DFT results

Within r2SCAN+rVV10 with HSE06 band edges, substitutional zinc on the indium site in LiMg$_2$InSe$_4$ (Pmn2$_1$) (remark: further charges may be stable) is found to have a zero phonon line (electron capture at charge 0) of 2.20 eV, a relaxation energy (electron capture at charge 0) of 0.71 eV, a mean phonon energy (electron capture at charge 0) of 26 meV, a lower bound on the Huang Rhys factor (electron capture at charge 0) of 27.8, a classical barrier to nonradiative capture (electron capture at charge 0) of 0.78 eV and an emission peak if radiative (electron capture at charge 0) of 1.49 eV.
Within r2SCAN with HSE06 band edges, a native copper interstitial in Cu$_2$MgO$_4$ (I4$_1$/a) (remark: further charges may be stable) is found to have a zero phonon line (hole capture at charge +1) of 1.29 eV, a relaxation energy (hole capture at charge +1) of 0.22 eV, a mean phonon energy (hole capture at charge +1) of 36 meV, a lower bound on the Huang Rhys factor (hole capture at charge +1) of 6.1, a classical barrier to nonradiative capture (hole capture at charge +1) of 1.27 eV and an emission peak if radiative (hole capture at charge +1) of 1.06 eV.
Hydrogen interstitial migration in ordered zinc-blende InGaAs$_2$ (P$\bar{4}$m2) (q = +1) was studied in r2SCAN meta-GGA, where its migration barrier (along [0 1 0]) equals 0.65 eV, its upper bound on the migration barrier (within the (0 0 1) plane) equals 0.69 eV and its upper bound on the migration barrier (in all three dimensions) equals 0.91 eV.
Within r2SCAN meta-GGA, the (100) surface of LaNi2As2 (P4/nmm) (ending in LaNi2As2 over LaNi2As2) is found to have a work function of 3.91 eV.
Within r2SCAN with HSE06 band edges, a native beryllium interstitial in chalcopyrite BeSiAs$_2$ is found to have a transition level above valence band (+2/+1) of 0.68 eV, a transition level below conduction band (+2/+1) of 0.98 eV, a transition level above valence band (+1/0) of 1.14 eV and a transition level below conduction band (+1/0) of 0.52 eV.
Substitutional silicon on the boron site in LiGeBO$_4$ (I$\bar{4}$) (at the chemical potential limit most favorable to the defect) was studied in r2SCAN with HSE06 band edges, where its formation energy with Fermi level at valence band top (charge +1) equals -2.91 eV, its formation energy with Fermi level at valence band top (charge 0) equals 2.98 eV and its formation energy with Fermi level at valence band top (charge -1) equals 7.34 eV.
Within r2SCAN meta-GGA, the (001) surface plane of HfFeP (Pnma) (Fe-terminated, with P beneath) is found to have a tensile surface stress averaged over directions of 1.0 N/m.
Within HSE06 hybrid DFT, the (010) surface of Pr(SO4)Cl (P21/c) (ending in Pr over O, from the bulk band edges) (remark: 4f levels left out) is found to have an electron affinity of 1.04 eV.
Within HSE06 hybrid DFT, a vacancy on the fluorine sublattice in Hg$_2$(AsO$_4$)F (C2/c) is found to have a transition level above valence band (+1/0) of 2.18 eV and a transition level below conduction band (+1/0) of 0.03 eV.
The (110) surface of Ge7Si25 (P1) (ending in Ge4Si4 over Ge2Si6, from the bulk band edges) was studied in r2SCAN meta-GGA, where its ionization energy equals 4.91 eV.
Within r2SCAN with HSE06 band edges, O vacancy in ScAlO3 perovskite (Pnma) (site 8d at 0.19 0.56 0.69) is found to have a transition level above valence band (+2/+1) of 3.32 eV, a transition level below conduction band (+2/+1) of 3.25 eV, a transition level above valence band (+1/0) of 3.92 eV, a transition level below conduction band (+1/0) of 2.66 eV, a transition level above valence band (0/-1) of 5.87 eV and a transition level below conduction band (0/-1) of 0.70 eV.
Within r2SCAN meta-GGA, the (011) surface of CsH3P2O6 (P-1) (ending in 2 H over half a plane of O and O, from the bulk band edges) is found to have an electron affinity of 0.04 eV.
Substitutional tungsten on the hafnium site in hafnium zirconate (HfZrO$_4$) (Pc) (ordered arrangement of the alloy atoms) was studied in HSE06 hybrid DFT (remark: some electrons of W_Hf(-6) may be the host's own; W_Hf(-6) may not be converged; the host may rearrange around W_Hf(-6); shallow levels aren't counted), where its lowest stable charge equals -6 e.
Within DD-RSH-CAM, a vacancy on the phosphorus sublattice in Sr$_3$Al$_2$P$_4$ (C2/c) (site (0.16, 0.08, 0.58), multiplicity 8, Wyckoff letter f) is found to have a transition level above valence band (0/-1) of 1.79 eV and a transition level below conduction band (0/-1) of 0.38 eV.
Se vacancy in Ba2AsSe3Br (Pnma) (site 8d at 0.21 0.0 0.42) was studied in r2SCAN+rVV10 with HSE06 band edges (remark: further charges may be stable), where its unpaired electrons (charge +2) equals 0.00, its unpaired electrons (charge +1) equals 1 and its unpaired electrons (charge 0) equals 0.00.
The (111) surface plane of ThBi (Pm$\bar{3}$m) (terminated by a half-occupied layer of Bi, with Th beneath) was studied in r2SCAN+rVV10, where its work function equals 3.86 eV.
The (100) surface plane of MgMo$_2$O$_5$ (Cmcm) (MgMo$_2$O$_5$-terminated, with MgMo$_2$O$_5$ beneath) was studied in r2SCAN+U, where its outer atoms move out from slab middle (Mg) equals -0.18 Å and its outer atoms move out from slab middle (Mo) equals -0.04 Å.
The (001) surface of YMnRuGe2 (I-4m2) (ending in Y over Ge) was studied in r2SCAN meta-GGA, where its work function equals 2.76 eV.
Within r2SCAN+rVV10, Ba$_6$IrO$_2$ (C2/c) is found to have a nearest neighbours (Ba–O) of 2.41 Å and a nearest neighbours (Ba–Ir) of 2.97 Å.
Nb$_5$Ru$_4$Si$_4$ (I4/m) was studied in r2SCAN meta-GGA, where its nearest neighbours (Ru–Si) equals 2.41 Å and its nearest neighbours (Nb–Si) equals 2.64 Å.
Within r2SCAN meta-GGA, the (001) surface plane of Ta$_5$Mn (P4/mmm) (terminated by a half-occupied layer of Mn, with Ta beneath) is found to have a surface energy of 3.21 J/m2.
A chemically disordered alloy of ZrGe$_x$Si$_{1-x}$O$_4$ (x = 0.9) (I4$_1$/a) was studied in r2SCAN meta-GGA, where its volume equals 10.4 Å³/atom.
A dilute Cr impurity in Ti$_2$AlC MAX phase was studied in r2SCAN meta-GGA (remark: it replaces Ti; with a chemical potential of -0.66 eV for the replaced atom), where its heat of solution from its element equals 0.85 eV.
Within HSE06 hybrid DFT, the (010) surface plane of Ru$_2$Ge$_3$ (Pbcn) (Ru-terminated, with RuGe$_2$ beneath, from the bulk band edges) is found to have an ionization energy of 4.65 eV.